GGA-PBE gives layered lithium cobaltate a conduction-band effective mass of 1.59 m₀.